r2SCAN on HSE06 geometries predicts that the (Hᵢ–C_B) defect complex in h-boron nitride (at the measured lattice, charge +1, spin 1/2, about C3v symmetry, nucleus: B with 3 N at 1.44 to 1.47 Å, 2.37 Å from the atom with the most spin, mean of 3 alike) (remark: this charge is never the stable one; in a test radical the isotropic part was over 25% off the all-electron value) has a ¹¹B isotropic HFCC of -3.23 MHz and an A_dip(¹¹B) (A∥ = A_iso + 2A_dip) of 0.73 MHz.